Calculated properties

- Si (Fd-3m), carbon on the silicon site at the undissociated screw dislocation, Burgers vector 1/2⟨110⟩, line along ⟨110⟩, core structure: glide set, reconstructed with a double period, one defect per 15.4 Å of line: HSE06 on r2SCAN geometries (remark: the same calculation in r2SCAN missed its lab check) dislocation binding energy of the defect with charge 0, positive if attractive 0.29 eV